According to PET-OMat-S+D3(BJ) (machine-learned potential), a V_Ga[0] center (site 2 of 5) in InGa5As4Sb2 (P3m1, trigonal) (36-atom host supercell, chemical potentials taken from the elemental phases) has a formation energy of 1.73 eV.